| Crystal | Space group | Method | Volume [Å³/atom] |
|---|---|---|---|
| AuSn4Sb3 | Pmn21 | PET-MAD-S 1.6 (machine-learned potential) | 35.4 |